Computed values

With GGA-PBEsol, we obtain for W6C5 in C2/m a density of states within about 0.4 eV of the Fermi energy of 0.341 states/eV per atom.